Computed values

| crystal | theory | remark | result |
|---|---|---|---|
| AlCl2/Rh(111) | rev-vdW-DF2 | some starts fell apart, so it may be short-lived | minimum adsorbate–surface Al–Rh distance 2.46 Å; minimum adsorbate–surface Cl–Rh distance 2.46 Å; longest Al-Cl bond length in the adsorbate 2.26 Å |
| Al/Rh-terminated RhAl(110) surface with adsorbed Al(N(CH3)2)2F | rev-vdW-DF2 | - | minimum adsorbate–surface Al–Rh distance 2.45 Å; shortest Al_ads–Al_surf distance 2.94 Å; minimum adsorbate–surface N–Al distance 2.04 Å; aluminum–nitrogen bond length in the adsorbate 1.98 Å; longest C-N bond length in the adsorbate 1.49 Å; aluminum–fluorine bond length in the adsorbate 1.69 Å |